Simulation summary

Within HSE06-D3(BJ)//r2SCAN+rVV10, the etch step (*N)3SiF + HF(g) → (*N)2SiF2 + *NH (HF breaking the Si-N back bond) on non-crystalline Si<sub>3</sub>N<sub>4</sub> with surface concentrations [NH<sub>2</sub>] = 4.3 nm⁻² and [NH] = 4.3 nm⁻² (reacting Si: initial d(Si-F) = 1.61 Å, d(Si-N) = 1.74, 1.74, 1.75 Å, 1.75 Å bond broken, 1.16 nm² supercell) (remark: r2SCAN+rVV10 missed its lab check on barriers; its edge-sharing tetrahedra may be unusually reactive; one patch of a glass that a learned potential made; one site of one small amorphous model; the surface is metastable, as it has a lower form) is found to have an E<sub>a</sub> (from the adsorbed state) of 1.93 eV, an energy of the transition state with respect to the infinitely separated reactants of 1.32 eV and a reverse barrier of 0.72 eV.
Within rev-vdW-DF2//r2SCAN+rVV10, the reaction Mo(CO)5* + H2 → Mo(CO)4(H2)* + CO on amorphous TiO2 (OH density 4.1 nm⁻²) bearing the surface product of Mo(CO)6 → Mo(CO)5* + CO (1.46 nm² surface unit cell) (remark: not checked against measurements; one patch of a glass that a learned potential made; the ligand could probably leave far faster unaided) is found to have an activation barrier relative to the adsorbed state of 1.20 eV and an energy of the transition state with respect to the separated reactants of 1.13 eV.
Within ωB97M-V//r2SCAN+rVV10, the reaction Si-H* + Zr(NMe2)4 → Si-Zr(NMe2)3* + HNMe2 (ligand exchange on a hydrogen-ended surface) on Si(100)-(2×1)-H with singly H-terminated dimer atoms (surface supercell of 1.18 nm²) (remark: not checked against measurements) is found to have an E<sub>a</sub> from the adsorbed state of 0.74 eV, an E<sub>TS</sub> − E(separated reactants) of -0.06 eV, a backward barrier from the adsorbed products of 0.79 eV and an energetic span of the reaction path, desorption included (largest rise from any state to a later one) of 0.74 eV.
The reaction N2H4(g) + H* → N2H3* + H2(g) (exchange with a surface group; the molecule's H atom bonds to the surface group's H atom, and the rest of the molecule stays on the surface) at a surface Ga atom on otherwise clean GaN(10-10) (1.32 nm² cell) was studied in RPBE//r2SCAN+rVV10 (remark: not checked against measurements; the barrier may be largely the molecule's release from another site), where its E<sub>a</sub> from the adsorbed state equals 2.03 eV, its E<sub>TS</sub> − E(separated reactants) equals 0.80 eV and its backward barrier from the adsorbed products equals 1.34 eV.
The reaction O-H* + Mo(C6H6)2 → O-Mo(C6H6)(C6H6·H)* on methylated amorphous SiO<sub>2</sub> with 2.8 Si-CH<sub>3</sub>/nm² and 1.4 OH/nm² (model of SiOCH) (supercell area of 1.45 nm²) was studied in ωB97M-V//r2SCAN+rVV10 (remark: r2SCAN+rVV10 missed its lab check on barriers; a lower path may exist; one patch of a glass that a learned potential made; the slab may have a lower form), where its activation barrier relative to the adsorbed state equals 1.81 eV.
The reaction Zn (adatom) + In (top layer) → Zn (top layer) + In (adatom) (an adatom's exchange into the top layer) on clean InP(110) surface (surface supercell of 1.47 nm²) was studied in rev-vdW-DF2//r2SCAN+rVV10 (remark: not checked against measurements), where its reaction barrier equals 1.05 eV and its reverse barrier equals 1.47 eV.
The reaction SiMe3(NMe2) → C5H14NSi* + H* (by C-H scission, on the surface's metal atoms; SiMe3(NMe2) = (dimethylamino)trimethylsilane) on Cu(100), with half a layer of Cl in fourfold hollows (c(2×2)) (supercell area of 1.01 nm²) was studied in optB88-vdW//r2SCAN+rVV10 (remark: r2SCAN+rVV10 missed its lab check on barriers), where its activation barrier relative to the adsorbed state equals 1.53 eV and its energy of the transition state with respect to the separated reactants equals 0.77 eV.
The reaction NMe2* → MeN=CH2* + H* (ligand's decomposition on a metal; following HNMe2 → NMe2* + H) on bare Ir(111) surface (surface supercell of 1.02 nm²) was studied in RPBE//r2SCAN+rVV10, where its reaction barrier equals 0.48 eV and its reverse barrier equals 0.69 eV.
The etch step *Ga + *OH + HCl(g) + H2O(g) → *Ga-Cl + H2O(g) + H2O(g) (HCl turning OH into H2O, with H2O as the proton's relay, with its Cl going to Ga) on amorphous InGaZnO4 with 6.9 OH per nm² (1.16 nm² cell) was studied in r2SCAN+rVV10 (remark: not checked against measurements; no saddle was found; one patch of a glass that a learned potential made; the barrier from the intact adsorbed state is unknown; the surface is metastable, as it has a lower form), where its barrier height measured from the initial state of the reaction path equals 0.00 eV and its effective barrier including desorption, defined as the largest rise from any state to a later state equals 1.24 eV.
Within HSE06-D3(BJ)//r2SCAN+rVV10, the reaction Hf(NMe2)4 → Hf(NMe2)3* + NMe2* (dissociative adsorption) on β-Ga<sub>2</sub>O<sub>3</sub>(010), bare (surface supercell of 1.37 nm²) (remark: r2SCAN+rVV10 missed its lab check on barriers; a lower path may exist; the saddle may be that of another motion) is found to have an E<sub>a</sub> from the adsorbed state of 0.27 eV, an E<sub>TS</sub> − E(separated reactants) of -4.80 eV and a reverse barrier of 1.82 eV.
The reaction O-H* + SiH3(nBu) → O-SiH2(nBu)* + H2 (SiH3(nBu) = butylsilane) on amorphous Al2O3 with 7.2 OH per nm² (1.11 nm² cell) was studied in optB88-vdW//r2SCAN+rVV10 (remark: r2SCAN+rVV10 missed its lab check on barriers; a higher saddle may lie on the way; includes a surface proton's move; one patch of a glass that a learned potential made; the slab has a lower form), where its activation barrier relative to the adsorbed state equals 1.02 eV.
Within rev-vdW-DF2//r2SCAN+rVV10, the reaction butanal → C4H7O* + H* (by C-H scission) on bare Co(0001) surface (supercell area of 0.84 nm²) (remark: r2SCAN+rVV10 missed its lab check on barriers) is found to have an activation barrier relative to the adsorbed state of 0.14 eV and an energy of the transition state with respect to the separated reactants of -0.89 eV.